Computed values

Q: What does DFT-PBEsol give for the (10-10) surface of wurtzite ZnS (P63mc) (16.4 Å film)?
A: The E_vac − E_CBM is 3.77 eV.
In the lab, ZnS (zincblende, F-43m) shows an electron affinity of 3.9 eV.

Q: What does DFT-r2SCAN give for GaAlP2 (P-4m2)?
A: The atomic volume is 20.4 A^3/atom.

Q: What does DFT-PBEsol give for the (10-11) surface of ilmenite-type NaNbO3 (R-3) (4.4 Å film)?
A: The E_vac − E_VBM is 6.52 eV.

Q: What does DFT-PBEsol give for Ga4Sb3P (P-43m)?
A: The bulk modulus B is 58 GPa.

Task: estimate the PBE+D3(BJ) result for the (100) surface of Ca2Au2Pb (P4/mbm) (7.8 Å film) (remark: doubtful).
Answer: electronic density of states near the Fermi level (within about 0.2 eV) 0.566 states/eV per atom

Task: estimate the DFT-PBEsol result for alpha-VSO5 (P4/n).
Answer: largest on-site spin moment 0.667 μ_B

Task: estimate the DFT-PBEsol result for InGa3As4 (P-43m).
Answer: atomic volume 24.0 A^3/atom

Q: What does DFT-PBEsol give for orthorhombic SnSiO4 (C2221, No. 20)?
A: The electron effective mass m* is 0.55 m0.

Q: What does DFT-PBEsol give for tetragonal scandium aluminum nitride (ScAlN2) (P4/mmm, No. 123)?
A: The ΔEf is -1.54 eV per atom.

Q: What does DFT-PBE give for the (11-20) facet of hexagonal AlCo intermetallic (P-6m2, No. 187) (8.1 Å slab)?
A: The WF is 3.89 eV.

Q: What does MACE-MPA-0 (machine-learned potential) give for rhombohedral indium gallium oxide (InGaO3) (R3m, No. 160)?
A: The G_VRH is 66.84 GPa, the E_VRH is 175.8 GPa, the elastic stiffness c11 is 245.4 GPa, the elastic stiffness c12 is 138.2 GPa, the elastic stiffness c13 is 103.7 GPa and the elastic stiffness c33 is 244.8 GPa.

Task: estimate the DFT (LDA) result for orthorhombic Fe4STe3 (Fmm2, No. 42).
Answer: magnetization M 0.83 μ_B/atom

Task: estimate the DFT-PBE result for a neutral Al-site vacancy (V_Al) (site 6 of 6) in orthorhombic Ta2NbWAl12 intermetallic (Pmmm, No. 47) (32-atom cell, chemical potentials of the pure elements) (remark: doubtful: it includes the strain energy of another functional's geometry).
Answer: E_f 1.92 eV

Q: What does DFT (LDA) give for rhombohedral BVCGe (R3m, No. 160) (remark: doubtful: it includes the strain energy of another functional's geometry)?
A: The ΔEf is 0.16 eV per atom.

Task: estimate the DFT-PBEsol result for the orthorhombic PtSi (001) surface (Pnma, No. 62) (8.9 Å slab).
Answer: γ_surf 1.74 J m-2

Task: estimate the DFT-PBE result for the (100) surface of CoNiSi4 (C2/m) (6.2 Å film).
Answer: WF 4.99 eV

Task: estimate the rev-vdW-DF2 result for Fe substituting for W in WMoSe3Te (P3m1) (1 in 4).
Answer: net spin magnetic moment per cell 2.003 μ_B and largest on-site spin moment 1.859 μ_B

Q: What does MACE-MPA-0 (machine-learned potential) give for orthorhombic Cd4SSeTe2 (Pmm2, No. 25)?
A: The atomic volume is 32.2 A^3/atom.

Q: What does DFT-r2SCAN give for a Pb atom occupying a Ga lattice site (Pb_Ga) in CuAu-I ordered InGaAs2 (P-4m2, No. 115) (on 1 of 8 sublattice sites) (remark: doubtful)?
A: The substitution energy E_sub is 1.45 eV.

Q: What does optB88-vdW give for a Cd atom occupying an Al lattice site (Cd_Al) in tetragonal CoCuAl2 intermetallic (P4/mmm, No. 123) (on 1 of 16 sublattice sites) (remark: doubtful: it includes the strain energy of another functional's geometry)?
A: The substitution energy E_sub is 1.42 eV.

Task: estimate the HSE06@PBE result for the (11-20) surface of BiSb (R3m) (6.7 Å film).
Answer: E_vac − E_VBM 4.68 eV

Q: What does DFT-PBEsol give for orthorhombic PdPtSTe (Pmm2, No. 25)?
A: The a is 3.694 Å, the cell parameter along the b axis is 3.703 Å and the lattice parameter c is 6.447 Å.

Q: What does DFT-r2SCAN give for the (001) facet of monoclinic RuRh intermetallic (C2/m, No. 12) (12.3 Å slab)?
A: The electronic density of states near the Fermi level (within about 0.2 eV) is 1.310 states/eV per atom.

Task: estimate the DFT-r2SCAN result for an In atom occupying a Si lattice site (In_Si) (next to 4 Si) in cubic Si5Ge3 (P-43m, No. 215) (dopant: In, 10%).
Answer: a 5.592 Å, average nearest-neighbor distance at the 4-coordinate dopant site 2.509 Å and relative change in volume per atom 4.169 %

Q: What does DFT-PBE give for the (110) surface of V2CB (P4/mmm) (8.4 Å film)?
A: The ⟨dNN⟩ is 2.050 Å, the z_max − z_min of the slab's atomic positions is 6.599 Å and the shortest interatomic contact is 1.949 Å.

Task: estimate the HSE06@PBE result for a neutral Ge antisite on the Si site (Ge_Si) (site 2 of 5) in monoclinic GeSi5N8 (Pm, No. 6) (28-atom supercell).
Answer: computed largest spacing between adjacent energy levels near the Fermi level 5.422 eV and computed HOMO-LUMO energy gap ΔEHL 5.422 eV

Task: estimate the LAK result for a Pb atom occupying a Li lattice site (Pb_Li) (site 1 of 2) in rhombohedral lithium tantalum niobium oxide (Li2TaNbO6) (R3, No. 146) (on 1 of 8 sublattice sites) (remark: doubtful).
Answer: net spin magnetic moment per cell 0.207 μ_B and largest on-site spin moment 0.051 μ_B

Q: What does DFT-PBEsol give for the orthorhombic Pb3S2Se (001) surface (Immm, No. 71) (12.7 Å slab)?
A: The E_vac − E_CBM is 3.58 eV.

Q: What does PBE0@PBE give for the tetragonal BPS4 (100) surface (I-4, No. 82) (13.2 Å slab)?
A: The E_vac − E_VBM is 6.53 eV.

Q: What does DFT-PBE give for the (010) surface of In3GaP2As2 (Cm) (10.4 Å film)?
A: The computed energy gap is 0.95 eV.

Task: estimate the MS2 result for the orthorhombic GeSi4C (010) surface (Imm2, No. 44) (7.3 Å slab).
Answer: electronic density of states near the Fermi level (within about 0.2 eV) 0.160 states/eV per atom

Q: What does PW91 give for the (100) facet of orthorhombic IrCo2 intermetallic (Immm, No. 71) (5.1 Å slab) (remark: doubtful)?
A: The electronic density of states near the Fermi level (within about 0.2 eV) is 2.371 states/eV per atom.